Relaxed structures from a DFT study of these cases:
- a 2-atom Re cluster on α-cristobalite SiO2(101) with 4.9 single silanols per nm²
- a single Re adatom on α-cristobalite SiO2(101) with 4.9 single silanols per nm²
- a 3-atom Re cluster on α-cristobalite SiO2(101) with 4.9 single silanols per nm²
- a 4-atom Re cluster on α-cristobalite SiO2(101) with 4.9 single silanols per nm²
- a 5-atom Re cluster on α-cristobalite SiO2(101) with 4.9 single silanols per nm²
- a 6-atom Re cluster on α-cristobalite SiO2(101) with 4.9 single silanols per nm²

They can include metastable forms and reference structures, such as a clean host or a free molecule. Learned potentials proposed many of the starting structures, and made any amorphous part.

A slab (H16O64Re2Si32), relaxed in PBEsol with the first 40 atoms held:
114
Lattice="12.8567 0 0 -2.0524 12.6918 0 0 0 26.8" pbc="T T F"
H 7.08 2.814 2
H 3.353 5.987 2
H -0.375 9.16 2
H 8.755 12.333 2
H 1.73 0.184 2.474
H 10.859 3.357 2.474
H 7.132 6.53 2.474
H 3.405 9.703 2.474
O 5.86 1.102 3.332
O 2.133 4.275 3.332
O 11.262 7.448 3.332
O 7.535 10.621 3.332
Si 6.589 2.542 3.355
Si 2.862 5.715 3.355
Si -0.866 8.888 3.355
Si 8.264 12.061 3.355
Si 2.254 0.294 3.843
O 9.267 0.518 3.774
Si 11.383 3.467 3.843
O 5.539 3.691 3.774
Si 7.656 6.64 3.843
O 1.812 6.864 3.774
Si 3.929 9.813 3.843
O 10.941 10.037 3.774
O 0 2.816 3.898
O 9.129 5.989 3.898
O 5.402 9.162 3.898
O 1.675 12.335 3.898
Si 5.232 0.017 4.345
O 2.383 1.84 4.29
Si 1.505 3.19 4.345
O 11.512 5.013 4.29
Si 10.634 6.363 4.345
O 7.785 8.186 4.29
Si 6.907 9.536 4.345
O 4.058 11.359 4.29
O 7.806 2.578 4.414
O 4.078 5.75 4.414
O 0.351 8.923 4.414
O 9.48 12.096 4.414
Si 9.113 1.722 4.864
O 10.414 2.683 4.877
Si 5.38 4.89 4.863
O 6.682 5.854 4.88
Si 1.655 8.062 4.868
O 2.959 9.022 4.881
Si 10.778 11.235 4.871
O -0.769 12.189 4.881
O 5.252 0.625 5.848
O 1.525 3.836 5.831
O 10.679 7.027 5.819
O 6.87 10.182 5.835
O 8.96 1.172 6.379
O 5.198 4.302 6.367
O 1.5 7.463 6.373
O 10.541 10.679 6.38
O 9.136 5.407 7.203
Si 9.967 6.801 7.247
Si 4.582 0.45 7.313
O 0.108 2.16 7.285
Si 0.863 3.598 7.286
Si 6.222 10.04 7.31
O 1.659 11.773 7.349
O 5.399 8.629 7.378
O 8.952 8.027 7.542
O 3.599 1.718 7.579
O -0.178 4.805 7.604
O 5.247 11.272 7.67
Si 9.418 1.452 7.919
Si 5.667 4.544 7.906
Si 1.914 7.727 7.928
Si 11.034 10.859 7.926
O -0.356 10.214 8.113
O 10.873 0.818 8.238
O 7.141 3.953 8.205
O 5.792 6.137 8.206
O 2.032 9.304 8.239
O 9.571 3.034 8.251
O 3.385 7.117 8.282
O -1.696 12.42 8.335
O 2.025 3.679 8.418
Si 8.69 4.381 8.392
O 11.111 6.805 8.4
Si 4.942 7.486 8.422
O 7.428 10.042 8.394
Si 1.171 10.669 8.443
O 5.722 0.489 8.463
Si 12.438 1.147 8.458
Si 8.698 9.104 8.732
Si 3.344 2.794 8.769
Si -0.425 5.926 8.756
O 8.32 0.759 8.87
O 4.611 3.808 8.894
O 0.842 6.94 8.868
O 10.001 10.053 8.907
Si 5.041 12.389 8.859
O 8.946 5.12 9.835
O -0.125 1.844 9.909
O 1.391 11.301 9.921
O 5.354 8.011 9.972
H 6.346 8.122 10.102
O 8.195 8.278 10.075
H 0.817 1.82 10.188
O 2.954 2.043 10.17
H 9.874 5.069 10.152
O -0.808 5.207 10.177
H 8.561 7.375 10.188
H -0.434 4.321 10.337
H 3.414 1.21 10.38
O 4.998 11.789 10.351
H 1.62 10.604 10.623
H 4.392 11.028 10.599
Re 4.113 8.855 11.542
Re 2.099 8.546 11.672

A slab (H16O64Re2Si32, net moment 2 μB), relaxed in rev-vdW-DF2 with the first 40 atoms held:
114
Lattice="12.8567 0 0 -2.0524 12.6918 0 0 0 26.8" pbc="T T F"
H 7.08 2.814 2
H 3.353 5.987 2
H -0.375 9.16 2
H 8.755 12.333 2
H 1.73 0.184 2.474
H 10.859 3.357 2.474
H 7.132 6.53 2.474
H 3.405 9.703 2.474
O 5.86 1.102 3.332
O 2.133 4.275 3.332
O 11.262 7.448 3.332
O 7.535 10.621 3.332
Si 6.589 2.542 3.355
Si 2.862 5.715 3.355
Si -0.866 8.888 3.355
Si 8.264 12.061 3.355
Si 2.254 0.294 3.843
O 9.267 0.518 3.774
Si 11.383 3.467 3.843
O 5.539 3.691 3.774
Si 7.656 6.64 3.843
O 1.812 6.864 3.774
Si 3.929 9.813 3.843
O 10.941 10.037 3.774
O 0 2.816 3.898
O 9.129 5.989 3.898
O 5.402 9.162 3.898
O 1.675 12.335 3.898
Si 5.232 0.017 4.345
O 2.383 1.84 4.29
Si 1.505 3.19 4.345
O 11.512 5.013 4.29
Si 10.634 6.363 4.345
O 7.785 8.186 4.29
Si 6.907 9.536 4.345
O 4.058 11.359 4.29
O 7.806 2.578 4.414
O 4.078 5.75 4.414
O 0.351 8.923 4.414
O 9.48 12.096 4.414
Si 9.11 1.718 4.868
O 10.416 2.681 4.888
Si 5.379 4.887 4.868
O 6.685 5.852 4.891
Si 1.653 8.059 4.871
O 2.96 9.022 4.891
Si 10.778 11.233 4.875
O -0.767 12.19 4.891
O 5.256 0.646 5.844
O 1.527 3.842 5.834
O 10.671 7.028 5.825
O 6.88 10.191 5.836
O 8.936 1.144 6.375
O 5.183 4.287 6.368
O 1.477 7.435 6.365
O 10.544 10.657 6.38
O 9.164 5.379 7.224
Si 4.58 0.449 7.305
O 0.118 2.149 7.284
Si 0.864 3.597 7.291
Si 9.97 6.793 7.263
Si 6.233 10.021 7.313
O 1.681 11.751 7.321
O 5.433 8.594 7.359
O 3.578 1.7 7.594
O -0.189 4.795 7.619
O 8.941 8.009 7.576
O 5.228 11.238 7.676
Si 9.436 1.398 7.909
Si 5.689 4.514 7.901
Si 1.938 7.691 7.91
Si 11.066 10.833 7.919
O -0.323 10.17 8.09
O 10.895 0.739 8.173
O 9.607 2.982 8.246
O 7.16 3.883 8.154
O 5.842 6.106 8.215
O 3.409 7.052 8.213
O 2.091 9.275 8.203
O -1.634 12.401 8.318
Si 12.451 1.106 8.435
O 2.025 3.675 8.432
Si 8.705 4.322 8.386
O 11.119 6.807 8.418
Si 4.961 7.447 8.404
O 7.435 10.041 8.407
Si 1.209 10.628 8.407
O 5.725 0.49 8.458
Si 3.345 2.788 8.785
Si -0.416 5.925 8.773
Si 8.711 9.106 8.761
O 8.35 0.702 8.881
O 4.629 3.789 8.899
O 0.865 6.929 8.872
O 10.027 10.049 8.91
Si 5.036 12.371 8.854
O -0.178 1.792 9.907
O 8.912 5.028 9.855
O 1.432 11.259 9.896
O 5.268 7.996 9.963
O 8.246 8.318 10.136
H 0.738 1.743 10.249
O 2.976 2.044 10.199
H 9.817 4.964 10.221
O -0.775 5.218 10.211
H 6.235 8.093 10.172
H 8.638 7.439 10.297
H 3.454 1.226 10.422
H -0.37 4.353 10.398
O 4.955 11.756 10.351
H 1.736 10.608 10.584
H 4.182 11.189 10.606
Re 3.817 8.883 11.476
Re 1.876 8.32 11.858

A slab (H16O64Re2Si32, net moment 2 μB), relaxed in PBEsol with the first 40 atoms held:
114
Lattice="12.8567 0 0 -2.0524 12.6918 0 0 0 26.8" pbc="T T F"
H 7.08 2.814 2
H 3.353 5.987 2
H -0.375 9.16 2
H 8.755 12.333 2
H 1.73 0.184 2.474
H 10.859 3.357 2.474
H 7.132 6.53 2.474
H 3.405 9.703 2.474
O 5.86 1.102 3.332
O 2.133 4.275 3.332
O 11.262 7.448 3.332
O 7.535 10.621 3.332
Si 6.589 2.542 3.355
Si 2.862 5.715 3.355
Si -0.866 8.888 3.355
Si 8.264 12.061 3.355
Si 2.254 0.294 3.843
O 9.267 0.518 3.774
Si 11.383 3.467 3.843
O 5.539 3.691 3.774
Si 7.656 6.64 3.843
O 1.812 6.864 3.774
Si 3.929 9.813 3.843
O 10.941 10.037 3.774
O 0 2.816 3.898
O 9.129 5.989 3.898
O 5.402 9.162 3.898
O 1.675 12.335 3.898
Si 5.232 0.017 4.345
O 2.383 1.84 4.29
Si 1.505 3.19 4.345
O 11.512 5.013 4.29
Si 10.634 6.363 4.345
O 7.785 8.186 4.29
Si 6.907 9.536 4.345
O 4.058 11.359 4.29
O 7.806 2.578 4.414
O 4.078 5.75 4.414
O 0.351 8.923 4.414
O 9.48 12.096 4.414
Si 9.104 1.718 4.866
O 10.414 2.671 4.882
Si 5.384 4.898 4.862
O 6.689 5.852 4.881
Si 1.65 8.062 4.877
O 2.959 9.019 4.876
Si 10.782 11.231 4.876
O -0.772 12.197 4.878
O 1.538 3.821 5.839
O 10.647 7.009 5.831
O 6.963 10.195 5.817
O 5.237 0.621 5.856
O 8.852 1.181 6.378
O 5.214 4.368 6.393
O 1.465 7.493 6.386
O 10.605 10.643 6.38
O 5.349 8.625 7.198
Si 6.217 9.998 7.228
Si 4.573 0.436 7.318
O -0.023 2.225 7.252
Si 0.808 3.612 7.266
O 9.153 5.381 7.267
Si 9.956 6.798 7.274
O 1.693 11.751 7.423
O 5.24 11.266 7.483
O 3.629 1.742 7.59
O -0.18 4.859 7.56
O 8.933 8.02 7.58
Si 9.335 1.396 7.919
Si 5.653 4.679 7.93
Si 1.852 7.794 7.949
Si 11.019 10.897 7.944
O 10.796 0.764 8.129
O -1.761 12.484 8.237
O 9.441 2.962 8.316
O 7.093 4.05 8.301
O 5.751 6.253 8.277
O 3.344 7.216 8.271
O 1.893 9.351 8.293
O -0.397 10.27 8.304
Si 12.338 1.178 8.407
O 1.959 3.617 8.429
O 11.105 6.824 8.42
Si 4.893 7.627 8.407
O 7.334 9.992 8.406
O 5.731 0.479 8.474
Si 8.67 4.378 8.461
Si 3.357 2.869 8.702
Si 8.664 9.12 8.749
Si 1.134 10.787 8.665
Si 5.01 12.275 8.732
Si -0.433 5.934 8.757
O 8.307 0.602 8.906
O 4.547 3.943 8.881
O 0.833 6.933 8.895
O 9.912 10.142 8.883
O -0.281 1.901 9.849
O 5.236 8.371 9.837
O 8.991 5.074 9.907
O -0.821 5.123 10.13
H 6.181 8.291 10.105
O 8.259 8.356 10.146
H 5.063 10.454 10.087
O 2.066 10.976 10.134
O 4.697 11.371 10.08
O 3.245 2.066 10.181
H -0.512 4.195 10.198
H 9.942 5.053 10.161
H 3.074 11.048 10.183
H 8.629 7.462 10.28
H 0.259 1.319 10.496
Re 0.935 12.649 10.471
H 3.409 2.577 10.998
Re -0.83 12.109 11.462

A slab (H16O64Re2Si32, net moment 2 μB), relaxed in rev-vdW-DF2 with the first 40 atoms held:
114
Lattice="12.8567 0 0 -2.0524 12.6918 0 0 0 26.8" pbc="T T F"
H 7.08 2.814 2
H 3.353 5.987 2
H -0.375 9.16 2
H 8.755 12.333 2
H 1.73 0.184 2.474
H 10.859 3.357 2.474
H 7.132 6.53 2.474
H 3.405 9.703 2.474
O 5.86 1.102 3.332
O 2.133 4.275 3.332
O 11.262 7.448 3.332
O 7.535 10.621 3.332
Si 6.589 2.542 3.355
Si 2.862 5.715 3.355
Si -0.866 8.888 3.355
Si 8.264 12.061 3.355
Si 2.254 0.294 3.843
O 9.267 0.518 3.774
Si 11.383 3.467 3.843
O 5.539 3.691 3.774
Si 7.656 6.64 3.843
O 1.812 6.864 3.774
Si 3.929 9.813 3.843
O 10.941 10.037 3.774
O 0 2.816 3.898
O 9.129 5.989 3.898
O 5.402 9.162 3.898
O 1.675 12.335 3.898
Si 5.232 0.017 4.345
O 2.383 1.84 4.29
Si 1.505 3.19 4.345
O 11.512 5.013 4.29
Si 10.634 6.363 4.345
O 7.785 8.186 4.29
Si 6.907 9.536 4.345
O 4.058 11.359 4.29
O 7.806 2.578 4.414
O 4.078 5.75 4.414
O 0.351 8.923 4.414
O 9.48 12.096 4.414
Si 9.103 1.715 4.871
O 10.415 2.672 4.89
Si 5.382 4.892 4.863
O 6.687 5.854 4.889
Si 1.651 8.058 4.87
O 2.957 9.024 4.89
Si 10.782 11.231 4.88
O -0.766 12.195 4.889
O 5.213 0.652 5.849
O 1.551 3.838 5.834
O 10.651 7.018 5.833
O 6.935 10.197 5.828
O 8.846 1.144 6.371
O 5.209 4.301 6.368
O 1.456 7.439 6.363
O 10.618 10.634 6.386
O 0.028 2.2 7.229
Si 4.572 0.472 7.325
Si 0.83 3.609 7.267
O 9.195 5.366 7.284
Si 9.98 6.795 7.291
O 5.387 8.599 7.251
Si 6.228 9.993 7.267
O 1.703 11.755 7.391
O -0.182 4.844 7.563
O 8.95 8.01 7.617
O 5.228 11.236 7.572
O 3.584 1.722 7.669
Si 9.388 1.35 7.897
Si 5.716 4.601 7.888
Si 1.938 7.666 7.905
Si 11.057 10.894 7.944
O 10.848 0.682 8.051
O 7.152 3.923 8.202
O 5.881 6.184 8.186
O 3.418 7.051 8.173
O 2.071 9.257 8.212
O -1.675 12.475 8.248
O 9.552 2.923 8.266
O -0.335 10.245 8.258
Si 12.374 1.153 8.387
O 1.976 3.65 8.437
Si 8.715 4.304 8.432
O 11.144 6.831 8.432
Si 4.96 7.509 8.391
O 7.372 9.996 8.426
O 5.744 0.511 8.453
Si 1.222 10.616 8.455
Si 3.363 2.894 8.771
Si -0.406 5.918 8.772
Si 8.704 9.128 8.782
Si 5.011 12.31 8.781
O 8.35 0.6 8.91
O 4.604 3.929 8.875
O 0.885 6.908 8.89
O 9.977 10.129 8.894
O 12.518 1.924 9.814
O 8.954 4.956 9.916
O 5.195 8.139 9.884
O 1.664 11.063 10.014
H -0.454 4.199 10.243
H 9.877 4.92 10.24
O -0.767 5.123 10.159
H 6.12 8.11 10.204
O 8.309 8.404 10.203
O 4.623 11.528 10.175
O 3.259 2.247 10.314
H 2.621 10.977 10.254
H 5.181 10.778 10.448
H 0.179 1.425 10.542
H 8.791 7.598 10.455
Re 2.767 0.164 10.754
H 3.796 2.664 11.017
Re -0.933 12.51 11.979

A slab (H16O64Re3Si32, net moment 1 μB), relaxed in r2SCAN+rVV10 with the first 40 atoms held:
115
Lattice="12.8567 0 0 -2.0524 12.6918 0 0 0 26.8" pbc="T T F"
H 7.08 2.814 2
H 3.353 5.987 2
H -0.375 9.16 2
H 8.755 12.333 2
H 1.73 0.184 2.474
H 10.859 3.357 2.474
H 7.132 6.53 2.474
H 3.405 9.703 2.474
O 5.86 1.102 3.332
O 2.133 4.275 3.332
O 11.262 7.448 3.332
O 7.535 10.621 3.332
Si 6.589 2.542 3.355
Si 2.862 5.715 3.355
Si -0.866 8.888 3.355
Si 8.264 12.061 3.355
Si 2.254 0.294 3.843
O 9.267 0.518 3.774
Si 11.383 3.467 3.843
O 5.539 3.691 3.774
Si 7.656 6.64 3.843
O 1.812 6.864 3.774
Si 3.929 9.813 3.843
O 10.941 10.037 3.774
O 0 2.816 3.898
O 9.129 5.989 3.898
O 5.402 9.162 3.898
O 1.675 12.335 3.898
Si 5.232 0.017 4.345
O 2.383 1.84 4.29
Si 1.505 3.19 4.345
O 11.512 5.013 4.29
Si 10.634 6.363 4.345
O 7.785 8.186 4.29
Si 6.907 9.536 4.345
O 4.058 11.359 4.29
O 7.806 2.578 4.414
O 4.078 5.75 4.414
O 0.351 8.923 4.414
O 9.48 12.096 4.414
Si 5.374 4.89 4.849
Si 1.649 8.063 4.844
Si 10.787 11.242 4.834
Si 9.1 1.718 4.853
O 10.407 2.669 4.865
O 6.679 5.846 4.865
O 2.952 9.018 4.865
O -0.775 12.204 4.86
O 5.251 0.673 5.817
O 1.575 3.818 5.829
O 6.945 10.141 5.846
O 10.608 6.972 5.853
O 8.876 1.146 6.348
O 5.155 4.302 6.333
O 1.44 7.463 6.328
O 10.654 10.621 6.306
Si 4.662 0.439 7.295
O 0.045 2.25 7.269
Si 0.941 3.598 7.288
O 5.552 8.466 7.307
Si 6.325 9.885 7.313
O 1.906 11.674 7.321
O 9.278 5.302 7.373
Si 10.055 6.72 7.352
O -0.037 4.836 7.614
O 3.606 1.586 7.676
O 5.303 11.081 7.67
Si 5.698 4.452 7.848
Si 2.019 7.648 7.824
O 9.027 7.889 7.809
Si -1.65 10.908 7.799
Si 9.431 1.29 7.862
O 10.907 0.646 7.953
O 7.169 3.791 7.962
O 3.469 6.953 7.962
O -0.19 10.251 8.007
O -1.549 12.498 8.049
O 2.206 9.212 8.176
Si 12.418 1.087 8.272
O 9.55 2.838 8.314
O 5.861 6.011 8.26
Si 4.986 7.363 8.34
Si 1.349 10.562 8.34
O 5.876 0.477 8.357
O 2.066 3.523 8.438
Si 8.675 4.198 8.386
O 11.271 6.765 8.413
O 7.489 9.884 8.441
O 10.12 10.169 8.721
O 4.67 3.715 8.842
Si -0.253 5.93 8.777
Si 8.884 9.157 8.799
Si 5.08 12.25 8.771
O 8.453 0.482 8.861
Si 3.407 2.694 8.859
O 0.999 6.95 8.86
O 12.522 1.696 9.818
O 5.112 8.045 9.817
O 8.754 4.862 9.868
O 1.565 11.084 9.899
H -0.124 2.636 9.95
O -0.405 5.08 10.155
H 2.47 11.336 10.164
O 4.633 11.607 10.199
O 3.306 2.073 10.326
O 8.965 8.792 10.402
H 2.647 1.383 10.612
H 8.665 4.28 10.626
H 4.766 7.55 10.563
H 5.189 10.923 10.584
H 8.409 8.107 10.783
H -0.484 5.555 10.986
Re -0.232 11.371 11.3
Re 0.164 0.109 11.37
Re 10.515 10.519 11.468

A slab (H16O64Re3Si32, net moment 1 μB), relaxed in r2SCAN+rVV10 with the first 40 atoms held:
115
Lattice="12.8567 0 0 -2.0524 12.6918 0 0 0 26.8" pbc="T T F"
H 7.08 2.814 2
H 3.353 5.987 2
H -0.375 9.16 2
H 8.755 12.333 2
H 1.73 0.184 2.474
H 10.859 3.357 2.474
H 7.132 6.53 2.474
H 3.405 9.703 2.474
O 5.86 1.102 3.332
O 2.133 4.275 3.332
O 11.262 7.448 3.332
O 7.535 10.621 3.332
Si 6.589 2.542 3.355
Si 2.862 5.715 3.355
Si -0.866 8.888 3.355
Si 8.264 12.061 3.355
Si 2.254 0.294 3.843
O 9.267 0.518 3.774
Si 11.383 3.467 3.843
O 5.539 3.691 3.774
Si 7.656 6.64 3.843
O 1.812 6.864 3.774
Si 3.929 9.813 3.843
O 10.941 10.037 3.774
O 0 2.816 3.898
O 9.129 5.989 3.898
O 5.402 9.162 3.898
O 1.675 12.335 3.898
Si 5.232 0.017 4.345
O 2.383 1.84 4.29
Si 1.505 3.19 4.345
O 11.512 5.013 4.29
Si 10.634 6.363 4.345
O 7.785 8.186 4.29
Si 6.907 9.536 4.345
O 4.058 11.359 4.29
O 7.806 2.578 4.414
O 4.078 5.75 4.414
O 0.351 8.923 4.414
O 9.48 12.096 4.414
Si 9.109 1.722 4.839
Si 10.775 11.234 4.849
O 10.411 2.674 4.864
Si 5.374 4.891 4.854
O 6.677 5.845 4.862
Si 1.651 8.064 4.853
O 2.95 9.026 4.863
O -0.776 12.19 4.867
O 5.258 0.624 5.846
O 1.509 3.848 5.817
O 10.707 7.018 5.812
O 6.901 10.175 5.835
O 8.949 1.121 6.329
O 5.159 4.304 6.343
O 1.478 7.486 6.349
O 10.547 10.644 6.335
O 9.171 5.42 7.187
Si 4.599 0.399 7.298
O 0.222 2.17 7.343
Si 0.916 3.638 7.297
Si 10.033 6.782 7.255
O 5.518 8.508 7.305
Si 6.309 9.915 7.312
O 1.74 11.692 7.307
O 3.613 1.624 7.644
O 9.045 8.021 7.56
O -0.143 4.787 7.668
O 5.303 11.129 7.723
Si 9.511 1.449 7.81
Si 11.084 10.806 7.85
Si 5.723 4.489 7.854
Si 1.973 7.677 7.881
O 10.957 0.757 8.022
O 7.192 3.844 7.979
O -0.311 10.139 7.998
O 9.632 3.018 8.078
O 3.445 7.058 8.1
O 5.839 6.054 8.231
O -1.593 12.373 8.215
Si 12.502 1.058 8.348
Si 8.706 4.334 8.3
O 2.095 9.248 8.266
O 5.763 0.375 8.435
O 2.134 3.702 8.354
O 11.172 6.755 8.397
Si 4.989 7.419 8.396
O 7.492 9.954 8.408
Si 1.2 10.583 8.351
O 8.383 0.737 8.77
Si 3.396 2.787 8.757
Si -0.355 5.925 8.822
O 0.917 6.929 8.836
Si 8.799 9.069 8.765
Si 5.108 12.343 8.751
O 4.72 3.702 8.858
O 10.065 10.079 8.869
O 8.902 5.036 9.736
O 1.333 11.281 9.821
O -0.122 1.6 9.911
O 5.155 8.034 9.887
O 8.468 8.285 10.145
H 0.798 1.814 10.164
O 2.934 2.11 10.169
H 8.792 7.378 10.234
H 6.052 8.081 10.24
O -0.461 5.306 10.298
O 5.255 11.975 10.342
H 3.456 1.379 10.514
H 8.979 4.421 10.55
H 11.661 4.731 10.57
H 1.022 10.775 10.576
H 4.686 11.363 10.813
Re 8.874 1.126 11.027
Re 10.956 1.839 11.274
Re 9.345 3.007 12.352

A slab (H16O64Re3Si32, net moment 1 μB), relaxed in r2SCAN+rVV10 with the first 40 atoms held:
115
Lattice="12.8567 0 0 -2.0524 12.6918 0 0 0 26.8" pbc="T T F"
H 7.08 2.814 2
H 3.353 5.987 2
H -0.375 9.16 2
H 8.755 12.333 2
H 1.73 0.184 2.474
H 10.859 3.357 2.474
H 7.132 6.53 2.474
H 3.405 9.703 2.474
O 5.86 1.102 3.332
O 2.133 4.275 3.332
O 11.262 7.448 3.332
O 7.535 10.621 3.332
Si 6.589 2.542 3.355
Si 2.862 5.715 3.355
Si -0.866 8.888 3.355
Si 8.264 12.061 3.355
Si 2.254 0.294 3.843
O 9.267 0.518 3.774
Si 11.383 3.467 3.843
O 5.539 3.691 3.774
Si 7.656 6.64 3.843
O 1.812 6.864 3.774
Si 3.929 9.813 3.843
O 10.941 10.037 3.774
O 0 2.816 3.898
O 9.129 5.989 3.898
O 5.402 9.162 3.898
O 1.675 12.335 3.898
Si 5.232 0.017 4.345
O 2.383 1.84 4.29
Si 1.505 3.19 4.345
O 11.512 5.013 4.29
Si 10.634 6.363 4.345
O 7.785 8.186 4.29
Si 6.907 9.536 4.345
O 4.058 11.359 4.29
O 7.806 2.578 4.414
O 4.078 5.75 4.414
O 0.351 8.923 4.414
O 9.48 12.096 4.414
Si 1.644 8.066 4.844
Si 9.108 1.72 4.855
O 10.409 2.674 4.864
Si 5.378 4.895 4.851
O 6.679 5.851 4.866
O 2.955 9.014 4.867
Si 10.778 11.237 4.85
O -0.773 12.19 4.865
O 1.534 3.854 5.805
O 10.692 6.995 5.83
O 6.959 10.13 5.842
O 5.215 0.63 5.851
O 1.384 7.486 6.321
O 10.563 10.66 6.34
O 8.931 1.152 6.359
O 5.205 4.334 6.359
O 0.19 2.074 7.197
Si 0.907 3.523 7.245
O 9.311 5.269 7.214
Si 10.086 6.691 7.292
Si 6.398 9.892 7.328
Si 4.681 0.332 7.35
O 5.59 8.488 7.393
O 1.908 11.581 7.352
O -0.156 4.659 7.647
O 9.054 7.869 7.681
O 5.373 11.09 7.661
O 3.609 1.455 7.824
O 3.463 6.97 7.804
Si 1.969 7.593 7.82
Si -1.708 10.8 7.844
Si 9.495 1.323 7.872
Si 5.754 4.487 7.875
O -0.237 10.14 7.918
O 10.967 0.684 8.028
O 7.233 3.882 8.037
Si 12.513 1.042 8.335
O 9.622 2.878 8.293
O 2.125 3.55 8.301
O 5.826 6.038 8.345
Si 4.923 7.367 8.332
O 2.122 9.128 8.308
O -1.567 12.354 8.273
O 5.91 0.396 8.397
Si 8.771 4.25 8.353
O 11.242 6.65 8.421
O 7.587 9.903 8.41
Si 1.271 10.501 8.374
Si 3.424 2.743 8.775
O 4.761 3.631 8.82
Si -0.289 5.798 8.802
O 0.995 6.773 8.795
Si 8.889 9.018 8.817
O 10.163 10.012 8.845
Si 5.169 12.228 8.786
O 8.482 0.543 8.862
O -0.047 1.67 9.808
O 8.896 4.952 9.815
O 4.862 7.977 9.893
O 1.356 11.168 9.85
H -0.345 2.562 10.027
H 4.876 8.94 10.03
O -0.492 5.069 10.231
O 4.978 11.395 10.171
H 9.751 4.91 10.258
H 8.553 7.419 10.341
O 8.691 8.369 10.28
O 3.174 2.336 10.374
H 2.358 1.839 10.547
H 1.216 10.601 10.613
H 0.234 5.208 10.904
H 4.824 11.865 10.993
Re 3.83 6.611 11.321
Re 3.218 4.339 11.504
Re 2.053 5.85 12.547

A slab (H16O64Re3Si32, net moment 1 μB), relaxed in r2SCAN+rVV10 with the first 40 atoms held:
115
Lattice="12.8567 0 0 -2.0524 12.6918 0 0 0 26.8" pbc="T T F"
H 7.08 2.814 2
H 3.353 5.987 2
H -0.375 9.16 2
H 8.755 12.333 2
H 1.73 0.184 2.474
H 10.859 3.357 2.474
H 7.132 6.53 2.474
H 3.405 9.703 2.474
O 5.86 1.102 3.332
O 2.133 4.275 3.332
O 11.262 7.448 3.332
O 7.535 10.621 3.332
Si 6.589 2.542 3.355
Si 2.862 5.715 3.355
Si -0.866 8.888 3.355
Si 8.264 12.061 3.355
Si 2.254 0.294 3.843
O 9.267 0.518 3.774
Si 11.383 3.467 3.843
O 5.539 3.691 3.774
Si 7.656 6.64 3.843
O 1.812 6.864 3.774
Si 3.929 9.813 3.843
O 10.941 10.037 3.774
O 0 2.816 3.898
O 9.129 5.989 3.898
O 5.402 9.162 3.898
O 1.675 12.335 3.898
Si 5.232 0.017 4.345
O 2.383 1.84 4.29
Si 1.505 3.19 4.345
O 11.512 5.013 4.29
Si 10.634 6.363 4.345
O 7.785 8.186 4.29
Si 6.907 9.536 4.345
O 4.058 11.359 4.29
O 7.806 2.578 4.414
O 4.078 5.75 4.414
O 0.351 8.923 4.414
O 9.48 12.096 4.414
Si 1.647 8.062 4.849
Si 10.784 11.242 4.836
Si 9.102 1.718 4.855
O 10.405 2.672 4.862
Si 5.378 4.891 4.853
O 6.677 5.853 4.863
O 2.952 9.018 4.867
O -0.771 12.194 4.864
O 5.237 0.674 5.817
O 1.571 3.84 5.816
O 10.627 7.004 5.834
O 6.933 10.144 5.845
O 8.893 1.131 6.345
O 5.203 4.311 6.348
O 1.423 7.474 6.336
O 10.623 10.632 6.321
O 0.048 2.244 7.213
Si 4.645 0.464 7.297
Si 0.906 3.609 7.265
O 9.257 5.33 7.306
Si 10.038 6.742 7.312
O 5.479 8.518 7.312
Si 6.28 9.919 7.3
O 1.896 11.691 7.346
O -0.08 4.848 7.575
O 5.291 11.14 7.65
O 3.587 1.614 7.666
O 9.024 7.947 7.728
Si 1.963 7.637 7.85
Si -1.667 10.953 7.799
Si 9.455 1.315 7.857
Si 5.705 4.5 7.878
O 10.923 0.667 7.988
O 3.423 6.969 8
O -0.22 10.266 8.009
O 7.179 3.881 8.087
O -1.55 12.52 8.079
O 9.572 2.879 8.236
O 2.144 9.204 8.218
Si 12.44 1.147 8.313
O 5.828 6.07 8.264
Si 1.32 10.576 8.349
O 5.862 0.527 8.354
O 2.053 3.588 8.4
Si 8.72 4.242 8.394
O 11.224 6.79 8.403
Si 4.936 7.407 8.352
O 7.446 9.898 8.435
Si 3.38 2.752 8.82
O 4.655 3.751 8.838
Si -0.326 5.909 8.768
Si 8.84 9.167 8.754
O 10.073 10.236 8.764
Si 5.074 12.307 8.759
O 8.45 0.53 8.859
O 0.943 6.914 8.869
O -0.21 1.822 9.759
O 5.075 8.1 9.825
O 8.871 4.857 9.887
O 1.55 11.121 9.912
H 9.764 4.908 10.249
O -0.668 5.148 10.159
H 2.468 11.344 10.163
O 4.611 11.636 10.173
O 3.267 2.127 10.295
H -0.295 4.268 10.295
O 8.978 8.796 10.346
H 2.536 1.54 10.547
H 5.141 10.919 10.533
H -0.144 1.201 10.56
H 4.756 7.596 10.577
H 8.369 8.22 10.814
Re 10.565 10.645 11.054
Re -0.205 11.351 11.277
Re -1.941 12.442 12.399
